Calculated properties

| crystal | space group | case | functional | remark | result |
|---|---|---|---|---|---|
| amorphous In-Ga-Zn oxide (In:Ga:Zn = 2:1:3) | - | Zn atom (bonded to 3 O; to 4 O without the defect; 2.39 Å from the defect) at an O vacancy (charge +2; the missing O was bonded to 1 Ga and 3 Zn; nearest metals Zn at 2.3 Å, Zn at 2.4 Å, Zn at 2.6 Å, Ga at 3.0 Å and Zn at 3.4 Å) | HSE06 on r2SCAN geometries | such values missed their lab check; a learned potential made the glass | quadrupole coupling C_Q of ⁶⁷Zn 53.4 MHz |
| clean InP(001)-2×4 mixed-dimer model | - | reaction InCl(g) → InCl* (adsorption of a growth species), slab area 2.77 nm² per cell | r2SCAN+rVV10 | its k-points omit Γ, so the gap may be too wide | highest occupied level of the slab (before adsorption, relative to vacuum) -4.67 eV; lowest unoccupied level of the slab (before adsorption, relative to vacuum) -3.30 eV; highest occupied level of the slab (with the molecule adsorbed, relative to vacuum) -4.81 eV; lowest unoccupied level of the slab (with the molecule adsorbed, relative to vacuum) -3.59 eV |
| CHCC* → CHC* + C* on Al-terminated NiAl(100) | - | - | RPBE//rev-vdW-DF2 | a much lower path may exist | activation barrier from the adsorbed reactant 2.14 eV |
| rutile GeO2 (P42/mnm) with Cl on 2.08% of the O sites (1.5×10²¹ cm⁻³) | - | periodic array of neutral dopants, at the undoped r2SCAN lattice, no spin-orbit coupling | LAK on r2SCAN geometries | not checked against measurements | dopant scattering potential for electrons (rms matrix element times cell volume, between states 0.73 Å⁻¹ apart and 1.54 eV from the band edge) 67 eV Å³ |
| reaction CoO(EtCp)* → CoO* + (EtCp)* on Co(0001) | - | - | r2SCAN+rVV10//rev-vdW-DF2 | this method puts whole depositions too far uphill | reaction energy (each species adsorbed separately) 0.33 eV |
| atomic B on the Mo/Si-terminated tetragonal MoSi2(110) surface | - | boron in the energetically favored site, area density 1.9 nm⁻² | RPBE on rescaled rev-vdW-DF2 geometries | the same calculation in rev-vdW-DF2 missed its lab check on pure metals | adsorption energy (B taken from gaseous BH3 minus 3/2 H2, negative if exothermic) -0.14 eV |
| the reaction Al(hfac)* → Al* + hfac* on Cu(111) | - | hfac: hexafluoroacetylacetonate | RPBE//rev-vdW-DF2 | the top lies below the separated reactants or products | activation barrier from the adsorbed reactant 2.68 eV |
| Ni₆₀Al₁₅O₂₅ in amorphous form | - | quenched melt, initial moments set parallel | r2SCAN on PBEsol geometries | its elements have begun to separate, so it may depend on the cell's size; this functional tends to overestimate metals' moments; a learned potential made the glass | density of states at the Fermi level 0.62 states/(eV atom) |
| H atom transfer from adsorbed CH₄ to the Al-terminated Ni₂Al₃(101̄1) surface, leaving CH₃* | - | - | harmonic transition-state theory on rev-vdW-DF2 | this method missed its lab check on barriers | log10 of the forward rate constant in s⁻¹ (200 °C) 0.0; log10 of the forward rate constant in s⁻¹ (300 °C) 1.7; log10 of the forward rate constant in s⁻¹ (400 °C) 2.9; log10 of the backward rate constant in s⁻¹ (300 °C, per site at unit coverages) -1.0; log10 of the reaction probability per collision from the gas (300 °C) -9.5 |
| HfZrO4 | Pc | Mg on Hf's site next to Ta on Hf's site, polar orthorhombic phase, Hf and Zr in alternate (001) planes, charge -2, spin 1/2, about C1 symmetry, nucleus: Zr with 7 O at 2.04 to 2.27 Å, 3.41 Å from the atom with the most spin | DD-PBE0 on HSE06 geometries | hardly checked against measurements for such a metal; the isotropic part is numerically unsure by about 3 MHz; the isotropic part lacks core polarization | isotropic ⁹¹Zr hyperfine coupling a -9.21 MHz |
| otherwise H-passivated C(110) diamond surface | - | reaction H(g) + Cl* → HCl(g) (abstraction by a radical) at a surface C atom, C-H at a neighbouring site, 1.07 nm² periodic surface cell | rev-vdW-DF2//r2SCAN+rVV10 | not checked against measurements | reaction energy (from the separated reactants to the separated products) -1.43 eV; reaction energy (from the separated reactants to the adsorbed products, before desorption) -1.63 eV; desorption energy of the gaseous product 0.20 eV |
| Sn | #141 | β-Sn-type lattice sheared on (110) toward [001], with every other stress component relaxed | GGA-PBEsol | the same calculation in r2SCAN missed its lab check; in r2SCAN an instability sets in before the peak | ideal shear strength (first peak of the true stress) 1.84 GPa |
| reaction Ru(Me-amd)2(CO)2* → Ru(CH3NC(CH3)NCH2)(Me-amd)(CO)2* + H* on Al-terminated RuAl(100) precovered with 1.9 CH3CH(CH2)CH3 per nm² | - | 1.61 nm² cell, Me-amd: N,N'-dimethylacetamidinate | harmonic transition-state theory on r2SCAN+rVV10//rev-vdW-DF2 | the same calculation in rev-vdW-DF2 missed its lab check on clean surfaces' barriers; any barrier to entering the layer is left out; may be too fast, as any rise to the separated fragments isn't counted | log10 of the reaction probability per collision from the gas (300 °C, if the layer doesn't block it) 0.0 |
| Si-Si cleavage by F⁻(aq) in SiGe modeled as the Si(OH)₃-Si(GeH₃)₃ cluster | - | 3 extra explicit H2O, [etchant] = 1 M, associative pathway | r2SCAN-D4/SMD//B3LYP-D4 | this method missed its lab check | Gibbs energy of the product complex relative to the separated reactants (25 °C) -71.6 kJ/mol |
| Pd2Si | P-62m | C migration by the interstitial mechanism, at the highest saddle for diffusion in three dimensions, C next to 2 Si and 3 Pd | r²SCAN | rough, from a coarse k-mesh | relaxation volume 10.7 Å³ |
| reaction TiCl₄(g) + 3 SiH₃CH₃(g) → TiSi(s) + 2 SiCl₂(g) + 3 H₂(g) + 3 CH₄(g), per TiCl₄ consumed | - | - | CCSD(T) with measured sublimation enthalpies and rev-vdW-DF2's formation energy of the solid | - | reaction enthalpy at 298 K 1.75 eV |
| a-SiO₂ with Si-CH₃ species at an areal density of 4.1 nm⁻² | - | etch step (*O)2Si(CH3)2 + HF(g) + NH3(g) → (*O)2SiF(CH3) + CH4(g) + NH3(g) (HF replacing CH3, with NH3 as the proton's relay), Si site with initial bond lengths Si-O 1.64, 1.65 Å and Si-C 1.84, 1.85 Å, breaking the 1.84 Å bond, 1.45 nm² cell | rev-vdW-DF2//r2SCAN+rVV10 | not checked against measurements; one patch of a glass that a learned potential made; one site of one small amorphous model | co-adsorption energy of both molecules before reaction (negative if bound) -1.20 eV |
| CH₃OH coadsorbed with EtCp on Rh(211) (EtCp preadsorbed at 1.7 nm⁻²) | - | cell cross-section 1.78 nm^2 | optB88-vdW//rev-vdW-DF2 | the same calculation in rev-vdW-DF2 missed its lab check on clean surfaces; the clean surface's cell may differ in width | change in adsorption energy from the clean surface (positive if weaker) 0.04 eV |
| O₂* → 2 O* on Cl-precovered Ru(0001) (5.9 Cl/nm²) | - | cell cross-section 1.02 nm^2 | r2SCAN+rVV10//rev-vdW-DF2 | the same calculation in rev-vdW-DF2 missed its lab check on clean surfaces' barriers; any barrier to entering the layer is left out | energy of the transition state relative to the gas-phase reactant -1.63 eV |
| zinc-blende CdTe | - | Hᵢ-Hᵢ, charge 0, D2d symmetry, local vibrational mode: the 2nd highest of 5, mainly a rattling of the whole H2 molecule, 2-fold degenerate | RPBE at r2SCAN's lattice | - | harmonic wavenumber (64-site cell, one k-point) 476 cm-1 |
| H interstitial near the Si₄O₅N₂–Si(001) interface | - | 1.3 Å into Si from interface 1, 1 N bond(s) at q = +1, 1 Si bond(s) at q = -1 | HSE | one site in one model; a metastable level; its rebonding leaves an atom further out short of a bond; this method missed its lab check; includes rebonding | mass-weighted displacement ΔQ between the charge states (0/-1) 8.7 amu^½ Å |
| (0001)-oriented β-Si₃N₄ with 6.0 NH₂ and 6.0 NH surface species per nm² | - | those unreacted N-H bonds that were held in place (12 per cell) around the step N-H* + HfBr4 → N-HfBr3* + HBr, supercell cross-section 1.5 nm² | finite-field PBEsol | not checked against measurements; the product may have lower forms; each bond is taken as a local mode | summed infrared intensity of their stretches (after the step, field normal to the surface) 109 km/mol |
| ZB InAs | - | vacant In lattice site, charge state -3 | r2SCAN + T-matrix | not checked against measurements; the defect's scattering is probably a little low; a charged defect's resonance can depend on the cell's size; the host's gap nearly or wholly closes in this functional; a lower structure may have been missed; this charge state may not be the stable one | lowest resonant phonon-scattering frequency (sharp or broad, from the scattering phase shifts) 2.4 THz |
| amorphous indium gallium oxide with an atomic In:Ga ratio of 3:1 | - | O atom (bonded to 4 In; 3.89 Å from the defect) at an O vacancy holding two H (charge 0; as two H on metals; the missing O was bonded to 2 In and 2 Ga; nearest metals Ga at 1.8 Å, In at 2.3 Å, Ga at 2.5 Å, In at 2.6 Å and Ga at 3.5 Å) | HSE06 on r2SCAN geometries | such values missed their lab check; a learned potential made the glass | quadrupole coupling C_Q of ¹⁷O -2.06 MHz |